DFT results

NiAs-type IrSn, point defect Co_Sn, Co doping level: 5.56% by PBEsol+DMFT => largest screened d-shell local moment in the paramagnetic phase 1.822 μB, largest instantaneous d-shell magnetic moment 2.018 μB
cubic VMnRuCo(110) [F-43m, no. 216], film thickness 6.2 Å by r²SCAN (remark: doubtful) => electron work function 4.7 eV
thortveitite (scandium pyrosilicate), point defect V_Sc^{×}, 33-atom supercell by GGA-PBEsol => calculated max. energy gap near E_F 4.434 eV, calculated ε(lowest unoccupied) − ε(highest occupied) 0.000 eV
Pd7In3 [C2/m], (010) surface, 8.2 Å film by r²SCAN => γ_surf 1.4 J/m²
tetragonal AmOBr (americium(III) oxybromide) [P4/nmm, no. 129], point defect Cu_i^{×}, 24-atom cell, μ_i = μ_i(pure element) by GGA-PBEsol (remark: doubtful) => ΔE_f 1.0 eV
tetragonal Rb2AsOF5 [I4mm, no. 107], point defect V_O^{×}, 36-atom supercell by r²SCAN => calculated max. energy gap near E_F 4.079 eV, calculated ε(lowest unoccupied) − ε(highest occupied) 4.079 eV
TaWMo, slab model of the (100) surface, approx. thickness 13 Å, Ti instead of the outermost Mo by HSE => calculated band gap E_g 0.0 eV
tetragonal Nb5Pd2 [I4/mmm, no. 139], point defect Pd_Nb^{×} (next to 9 Nb and 5 Pd), 35-atom supercell, Nb-rich conditions by r2SCAN+SOC (remark: doubtful: it includes the strain energy of another functional's geometry) => ΔE_f 1.0 eV